HfTaCoSi2 (space group I-4m2) by r2SCAN meta-GGA → volume 15.6 Å³/atom
Ge6SnSi3C6 (space group Pm), ε_biax = +2% in the (001) plane by PET-OMat-S (machine-learned potential) → volume 14.8 Å³/atom